First-principles data

r2SCAN meta-GGA predicts that a neutral arsenic-on-antimony antisite in Zr3Ni4Sb2As2 [Fmm2] (33-atom simulation cell) has an average outward displacement of the defect's nearest neighbors of -0.064 Å and a maximum host-atom displacement of 0.095 Å.